First-principles data

1. 4H-carborundum [P6_3mc], Os_{Si} defect, 4H polytype, charge 0, on the Si site with 4 C at 1.89 to 1.90 Å, atom: Si with 4 C at 1.86 to 1.89 Å, 3.1 Å from the defect: r2SCAN meta-GGA Bader charge of Si (ground state) 2.74 e, change in the Bader charge of Si (from the perfect crystal) 0.00 e
2. 2×1-reconstructed Si(100) slab with both atoms of every dimer singly H-terminated, surface Si atom (bonded to H and 2 Si, and to O of the adsorbate; level with the adsorbate-free surface's top heavy atom) beside reacted MoOCl4 (split into Cl4Mo (on H) and O (on Si)), coverage = 0.85/nm2: r²SCAN on r²SCAN+rVV10 geometries (remark: other products may be lower) Bader charge of Si (ground state) 1.35 e, Bader charge of Si (with the core hole, counting its charge) 0.47 e